DFT results

In3Ga5Sb8 [Pm], neutral Sb vacancy (site 6 of 8), 32-atom cell, from the pure elements | r2SCAN (remark: doubtful: it includes the strain energy of another functional's geometry) | energy of formation: 2.73 eV
ScInSi<sub>2</sub>O<sub>7</sub> [#5], neutral vacant O site (site 1 of 4), relative to the pure elements, supercell of 33 atoms | r2SCAN | energy of formation: 6.24 eV
MnFeAuAl [#216], neutral Au antisite on the Mn site, relative to the pure elements, supercell of 32 atoms | SevenNet-0 (machine-learned potential) | energy of formation: 0.35 eV
IrCoCu2Al4 [Cmm2], Al_Co^×, pure-element reservoirs, 32-atom supercell | SevenNet-l3i5 (machine-learned potential) | energy of formation: 1.21 eV
HfTiSi<sub>4</sub> [#22], neutral vacant Hf site, relative to the pure elements, supercell of 36 atoms | r2SCAN (remark: doubtful: it includes the strain energy of another functional's geometry) | energy of formation: 4.07 eV
In<sub>2</sub>AlP<sub>2</sub>As [#156], neutral Al antisite on the As site, relative to the pure elements, supercell of 24 atoms | PBEsol (remark: doubtful: it includes the strain energy of another functional's geometry) | energy of formation: 1.85 eV
Ti<sub>3</sub>MoAl<sub>8</sub> [#38], neutral vacant Ti site (site 3 of 3), relative to the pure elements, supercell of 36 atoms | PBEsol | energy of formation: 1.63 eV
WMo3N4 [P-3m1], neutral W vacancy, 32-atom cell, from the pure elements | PBE | energy of formation: -0.82 eV
Sr<sub>3</sub>CaSi<sub>8</sub> [#155], neutral vacant Si site (site 2 of 2), relative to the pure elements, supercell of 24 atoms | r2SCAN | energy of formation: 1.06 eV
WMo3S8 [Imm2], neutral S interstitial, 24-atom cell, from the pure elements | PET-OMat-S+D3(BJ) (machine-learned potential) | energy of formation: 2.52 eV
InGa3Al2P6 [P-4m2], neutral Al vacancy, 24-atom cell, from the pure elements | PBEsol | energy of formation: 4.81 eV
SnSi<sub>3</sub> [#164], neutral Si antisite on the Sn site, supercell size: 32 atoms, chemical potential limit: Sn-rich | r2SCAN (remark: doubtful: it includes the strain energy of another functional's geometry) | energy of formation: -0.74 eV
WMo<sub>3</sub>Se<sub>8</sub> [#25], neutral Se antisite on the Mo site (site 2 of 3), relative to the pure elements, supercell of 24 atoms | r2SCAN (remark: doubtful: it includes the strain energy of another functional's geometry) | energy of formation: 5.85 eV
LiInO2 [I41/amd], neutral O vacancy, under +1.2% of biaxial strain in the (001) plane, 32-atom cell, from the pure elements | PBEsol | energy of formation: 4.07 eV
epsilon-Ag<sub>3</sub>Sn, neutral Ag antisite on the Sn site, supercell size: 32 atoms, chemical potential limit: Ag-rich | PBE (remark: doubtful) | energy of formation: -0.01 eV
Ge<sub>3</sub>Si<sub>2</sub>C [#156], neutral O interstitial, relative to the pure elements, supercell of 24 atoms | MACE-MPA-0 (machine-learned potential) | energy of formation: -2.85 eV
CdZn<sub>2</sub>O<sub>3</sub> [#36], neutral Cd self-interstitial, relative to the pure elements, supercell of 24 atoms | MACE-MPA-0+D3(BJ) (machine-learned potential) | energy of formation: 3.29 eV
Ga<sub>3</sub>Al<sub>2</sub>BAsSb<sub>5</sub> [#1], neutral H interstitial, relative to the pure elements, supercell of 24 atoms | r2SCAN | energy of formation: 0.34 eV
GeSi<sub>9</sub> [#119], neutral vacant Ge site, supercell size: 50 atoms, chemical potential limit: Ge-rich | PBE (remark: doubtful: it includes the strain energy of another functional's geometry) | energy of formation: 3.02 eV
Si<sub>9</sub>Ge<sub>3</sub>N<sub>16</sub> [#1], neutral vacant Si site (site 7 of 9), relative to the pure elements, supercell of 28 atoms | MACE-MPA-0 (machine-learned potential) | energy of formation: 11.56 eV
Sc<sub>2</sub>GaAlO<sub>6</sub> [#146], neutral Sc antisite on the Ga site, relative to the pure elements, supercell of 40 atoms | PBE | energy of formation: -4.15 eV
GaAl<sub>3</sub>PAs<sub>3</sub> [#6], neutral vacant As site (next to 3 Al and 1 Ga), relative to the pure elements, supercell of 32 atoms | LDA (remark: doubtful: it includes the strain energy of another functional's geometry) | energy of formation: 3.83 eV
zinc tin trioxide [#155], neutral Zn antisite on the Sn site, relative to the pure elements, supercell of 40 atoms | SevenNet-0+D3(BJ) (machine-learned potential) | energy of formation: 3.68 eV
MoSSe [P-6m2], neutral S vacancy, 24-atom cell, from the pure elements | r2SCAN+rVV10 (remark: doubtful: it includes the strain energy of another functional's geometry) | energy of formation: 3.43 eV